{"compound": "bare alpha-Al2O3 (0001)", "system": "surface Al atom (bonded to 3 O, and to O of the adsorbate; 0.2 Å above the adsorbate-free surface's top heavy atom) beside intact adsorbed acetylacetone (enol), coverage 0.73 × 10¹⁴ cm⁻²", "method": "PBEsol ΔSCF on r²SCAN+rVV10 geometries", "remark": "at best metastable, as a reacted form is lower", "core-level Al 2p3/2 binding-energy shift (relative to the substrate's own line) [eV]": 0.50}